Computed values

We ran r²SCAN on AgCoS₂ (space group P6₃/mmc, #194) and found that its average volume per atom is 17.2 Å3/atom. When Ti3Mo3Ga2 (space group R32) is calculated with r²SCAN, the magnetic moment per atom is 0.06 μB/atom. We ran r2SCAN+rVV10 on Ba₅Sb₃Cl (space group P6₃/mcm, #193) and found that its mean Ba Bader volume is 29.9 Å^3, its mean Sb Bader volume is 54.0 Å^3 and its mean Cl Bader volume is 29.6 Å^3. When Sr₄(CN₂)N₂ (space group Pnma, #62) is calculated with r²SCAN, the B0 is 51 GPa. When CdZn₂Cl₆ (space group C2/c, #15) is calculated with r²SCAN, the r2SCAN band gap without spin-orbit coupling is 4.31 eV. We ran r2SCAN shifted to the HSE06 gap on ZnSc₂S₄ (space group Pnma, #62) and found that its calculated absorption onset relative to the band gap is 0.39 eV, its direct absorption onset at α = 10 μm⁻¹ is 3.35 eV, its absorption coefficient at 589 nm from direct transitions is 0.00 per μm and its ideal solar cell efficiency η (thickness L = 0.5 μm, direct absorption) is 4.5 %. We ran r²SCAN on 119Sn Mössbauer spectroscopy of Ti₄Sn₂N (space group I4/mmm, #139) and found that its isomeric shift of Sn referred to CaSnO₃ or SnO₂ is 1.75 mm/s, its nuclear quadrupole splitting of Sn is 0.15 mm/s, its Sn-site Vzz is -1.85 ×10²¹ V/m² and its electric field gradient asymmetry η at the tin nucleus is 0.00. When Mo3FeB3 (space group Cmcm) is calculated with r²SCAN, the Drude plasma frequency is 3.86 eV, the √⟨v_F²⟩ is 3.80 ×10⁵ m/s, the resistivity–mean free path product (ρλ) is 13.6 ×10⁻¹⁶ Ω m², the lowest free-carrier plasma energy is 3.61 eV, the maximum Drude plasma frequency is 4.12 eV and the resistivity × MFP along the best axis is 12.2 ×10⁻¹⁶ Ω m². When Na₃Mn₂TaSe₆ (space group C2/m, #12) is calculated with r²SCAN, the average volume per atom is 22.2 Å3/atom. When LaTiSe3 (space group Pnma) is calculated with r²SCAN, the NN Ti–Se separation is 2.52 Å and the NN La–Se separation is 3.07 Å. We ran r²SCAN on Sc₃AuAl₃Ge₂ (space group P6̄2m, #189) and found that its L* value is 77, its CIELAB a* is -1, its CIE 1976 b* coordinate is 0.00 and its CIELAB chroma is 1. When Rb₂KTl₃Cl₆ (space group C2/m, #12) is calculated with HSE06, the calculated smallest direct band-gap energy Eg,dir is 4.62 eV, the calculated band gap including spin-orbit coupling is 4.42 eV and the calculated lowest direct bandgap including spin-orbit interaction is 4.44 eV. We ran r²SCAN on Ca₂Fe₂N₃ (space group C2/m, #12) and found that its conduction-band effective mass at 6° from the c axis is 1.3 m_0, its electron effective mass along b is 1.7 m_0 and its me* at 6° from the (100) plane normal is 4.2 m_0. We ran r²SCAN on BaGa₄ (space group I4/mmm, #139) and found that its λ at the reflectance dip is 740 nm and its reflectance at the dip minimum is 56 %. We ran r2SCAN+rVV10 on Tl₃Pb₂SbS₆ (space group C2/m, #12) and found that its me* is 0.44 m_0. We ran r²SCAN on Zr₈RhPd₃ (space group P4/mmm, #123) and found that its G is 49.5 GPa, its Young's modulus E is 132 GPa, its Poisson's ratio is 0.33, its D_calc is 8.04 g cm⁻³, its bulk modulus of elasticity is 132 GPa and its AU is 0.34. We ran r2SCAN+rVV10 on La₃NSe₃ (space group C2/m, #12) and found that its hole effective mass at 9° from [101̄] is 2.0 m_0, its hole effective mass at 15° from [101] is 5.5 m_0 and its hole effective mass along the b axis is 8.4 m_0. We ran r²SCAN on Zr₆RuN (space group P1̄, #2) and found that its mean Zr Bader volume is 18.8 Å^3, its mean Ru Bader volume is 30.2 Å^3 and its mean N Bader volume is 12.0 Å^3. When BiSb₂As (space group R3m, #160) is calculated with r2SCAN+rVV10, the Drude plasma frequency is 2.28 eV, the √⟨v_F²⟩ is 6.21 ×10⁵ m/s, the resistivity–mean free path product (ρλ) is 61.6 ×10⁻¹⁶ Ω m², the lowest free-carrier plasma energy is 1.93 eV, the maximum Drude plasma frequency is 2.44 eV and the resistivity × MFP along the best axis is 54.9 ×10⁻¹⁶ Ω m². When CsNpCl₆ (space group R3̄m, #166) is calculated with r2SCAN+U, the mean Bader effective charge QB of Cs is 0.91 e, the mean Bader effective charge QB of Np is 2.41 e and the mean Bader effective charge QB of Cl is -0.55 e. We ran r²SCAN on Ta₂Cr₃Fe (space group R3̄m, #166) and found that its B0 is 232 GPa. When Pd8Bi2As (space group C2/m) is calculated with r²SCAN, the Bi-site Vzz is -11.5 ×10²¹ V/m², the electric field gradient asymmetry η at the bismuth nucleus is 0.72, the abs(CQ) for Bi is 117 MHz, the highest ν_NQR(Bi) is 18.7 MHz, the As-site Vzz is 6.92 ×10²¹ V/m² and the electric field gradient asymmetry η at the arsenic nucleus is 0.19. We ran HSE06 on C₁₀H₄Cl₅NO₂S (space group P1̄, #2) and found that its calculated smallest direct band-gap energy Eg,dir is 3.19 eV and its calculated band gap including spin-orbit coupling is 3.15 eV. When Ba₅As₂OSe (space group Cmc2₁, #36) is calculated with r2SCAN+rVV10 shifted to the HSE06 gap, the real part of the refractive index for E ∥ a at 589 nm is 2.97, the real part of the refractive index for E ∥ b at 589 nm is 3.21 and the refractive index along the c axis at 589 nm is 3.09. When RhIr7 (space group Fm-3m) is calculated with r²SCAN, the Rh-site Vzz is 0.00 ×10²¹ V/m². When Zr₄C₂O (space group C2/m, #12) is calculated with r²SCAN, the imaginary dielectric function ε2 (interband only) at 3 eV is 11 and the imaginary dielectric function ε2 (interband only) at 5 eV is 9.9. When KGe₃TaO₉ (space group P6̄c2, #188) is calculated with r²SCAN, the electron DOS effective mass is 0.63 m_0, the effective density of states at the conduction band edge at 300 K is 1.3e+19 cm⁻³, the energy separation to the next conduction band is 0.55 eV, the mh* is 3.6 m_0, the density of states effective mass of holes is 8.5 m_0 and the VB effective density of states at 300 K is 6.2e+20 cm⁻³. We ran r²SCAN on Ca3Pd2Ga7 (space group R-3m) and found that its mean Bader effective charge QB of Ca is 1.34 e, its mean Bader effective charge QB of Pd is -0.79 e and its mean Bader effective charge QB of Ga is -0.35 e. When NiAuS₂ (space group R3̄m, #166) is calculated with r²SCAN, the worst-axis ρ0λ is 119 ×10⁻¹⁶ Ω m². We ran r2SCAN+rVV10 on La₄InBiN (space group Cmcm, #63) and found that its abs(CQ) for Bi is 116 MHz, its highest ν_NQR(Bi) is 18.8 MHz, its N-site Vzz is 2.36 ×10²¹ V/m², its electric field gradient asymmetry η at the nitrogen nucleus is 0.08, its abs(CQ) for N is 1.16 MHz and its highest ν_NQR(N) is 0.895 MHz. We ran r2SCAN+U+rVV10 on CuCd3Cl8 (space group C2/m) and found that its formation energy relative to the convex hull is 28 meV/atom and its D_calc is 4.00 g cm⁻³. We ran r2SCAN+rVV10 on C₁₆H₂₀Cl₂FeMnN₆O₂ (space group P1̄, #2) and found that its enthalpy of formation is -0.22 eV/atom.